Be2Ni3Fe (space group No. 123), (203) slab by r²SCAN → surface energy 2.66 J/m2
Zr5N6 (space group No. 12), (021) slab by LDA → surface energy 1.93 J/m2
SnS2 (space group No. 227), interstitial Cl atom (Cl_i) by r²SCAN, against HSE06's band edges → donor ionisation energy (EC − ED) 0.43 eV, acceptor level above the VBM 1.64 eV, min(ET − EV, EC − ET) for the deepest defect level 0.66 eV
NaB3 (space group No. 127), Si replacing B (SiB) by a hydrogen-like model (on r²SCAN's band mass) (remark: a hydrogen-like estimate) → donor ionisation energy (EC − ED) 0.09 eV, min(ET − EV, EC − ET) for the deepest defect level 0.09 eV
Al12Mg16Y (space group No. 217) by r²SCAN → formation energy from the elements -0.07 eV per atom
Mg2CdZn2S5 (space group Cm) by DD-r²SCANH with spin-orbit coupling → computed band gap 4.09 eV
Al2MgSe2S2 (space group No. 166) by HSE06+D3 → computed direct gap Eg^dir 3.51 eV, computed band gap with SOC 3.23 eV, density 3.32 g cm⁻³, energy relative to the most stable decomposition products 26 meV atom⁻¹
Sr2ZnGe2O7 (space group P-421m) by r²SCAN → density 4.65 g cm⁻³, energy relative to the most stable decomposition products -19 meV atom⁻¹, cohesive energy per atom 5.09 eV per atom
MgHg4O5 (space group P3m1) by r²SCAN+rVV10 → atomic volume 15.8 Å³/atom
delafossite AlCuO2 (space group No. 166) by r²SCAN → density 5.14 g cm⁻³, cohesive energy per atom 5.58 eV per atom [experiment: density 5.104 g/cm³ (rhombohedral, X-ray)]
ScZr2N3 (space group Immm) by r²SCAN → G-modulus 173 GPa, elastic modulus 421 GPa
V4Fe2O13 (space group No. 14) by r²SCAN+U → total magnetic moment per atom 0.00 Bohr magnetons per atom
IrRe (space group No. 187) by r²SCAN → density 21.92 g cm⁻³, cohesive energy per atom 7.54 eV per atom, density of states at the Fermi energy 0.636 per eV per atom
CuTaGe24Si32P6 (space group No. 1) by HSE06 → computed band gap 0.38 eV
Mg32GeSi15 (space group Im-3m), element: Ge by r²SCAN, harmonic → lowest Γ-point optical phonon frequency (r2SCAN, negative if imaginary) 120 1/cm, highest optical phonon frequency at the Gamma point calculated with r2SCAN without LO/TO splitting 344 1/cm, lowest cell-doubling phonon frequency (r2SCAN, negative if imaginary) 96 1/cm, max. imag. phonon freq. (r2SCAN, listed as negative, 0 if none) 0 1/cm, maximum phonon frequency (r2SCAN) 354 1/cm, mean phonon wavenumber at the r²SCAN level 228 1/cm
In2MgGeN4 (space group No. 31) by r²SCAN → density 5.84 g cm⁻³, cohesive energy per atom 4.09 eV per atom